DFT results

r²SCAN run on interstitial As at the Σ5 (210)[001] symmetric tilt grain boundary in diamond-cubic Si, most stable interstitial site, charge 0, one solute atom per 0.99 nm² (remark: not checked against measurements) finished: segregation energy relative to an interstitial site in bulk Si (negative = favorable segregation) = -1.78 eV